Compound; Space group; Method; Bulk modulus B [GPa]
orthorhombic Ni₁₃Pd₄PtIn₆N₄; Pmm2; r²SCAN; 184
triclinic WAs₂O₇; P1; r²SCAN; 84